First-principles data

formula & space group & case & theory & remark & result \\
\hline
SrCaSi4 (strontium calcium silicide) & #119 & - & HSE06 & - & D(E) averaged from about 0.4 eV below to about 0.4 eV above EF 0.239 states/eV per atom \\
Pt3In & P63/mmc & neutral In vacancy, 24-atom cell, In-rich & r2SCAN & - & E_f 3.28 eV \\
Cs2LiSb (cesium lithium antimonide) & #63 & - & revTPSS & - & formation enthalpy -0.50 eV/atom \\
Ac2VAlO6 & Fm-3m & Cd substituting for Al, 1 in 4 & r2SCAN+rVV10 & doubtful: it includes the strain energy of another functional's geometry & ΔE_sub 6.22 eV \\
Hf3Ni2Si4 & C2/m & - & PET-OMat-S (machine-learned potential) & - & bulk modulus 166 GPa \\
CrP2 & C2/m & (100) surface, 7.1 Å film & r2SCAN+rVV10 & - & work function 4.76 eV \\
Sc2Ir & Fd-3m & - & HISS & - & D(E) averaged from about 0.4 eV below to about 0.4 eV above EF 0.669 states/eV per atom \\
Ca2AsH & P4/nmm & - & HSE06 & - & formation enthalpy -1.04 eV/atom \\
PtAg & Pmmn & (010) surface, 11.8 Å film & HSE06 & - & calculated VBM–CBM gap 0.00 eV \\
Fe2Hf3Si4 (iron hafnium silicide) & #12 & - & PBEsol & without LO-TO splitting & ω_max(Γ) 480 cm-1 \\
intermetallic CaZn4Al2 & #139 & N_{i}^{×}, cell size N_atoms = 28 & HSE06 & - & D(E) averaged from about 0.4 eV below to about 0.4 eV above EF 0.286 states/eV per atom \\
intermetallic PdZnIn4 & #123 & Al_{In}, sublattice concentration 1/16 & optB88-vdW & - & D(E) averaged from about 0.4 eV below to about 0.4 eV above EF 0.334 states/eV per atom \\